First-principles data

Task: estimate the r2SCAN result for monoclinic Ga2Pt8V (C2/m).
Answer: number of 4p electrons per gallium atom in filled states 2.3 and normalized first moment of the occupied Ga 4p projected density of states about EF -4.84 eV

Q: What does r²SCAN+rVV10 give for Nb2S9 (P-1)?
A: The G is 11.5 GPa, the tensile modulus is 29.3 GPa, the Poisson ratio is 0.27, the mass density is 3.20 g/cm^3, the bulk modulus is 17.1 GPa and the universal elastic anisotropy index is 4.1.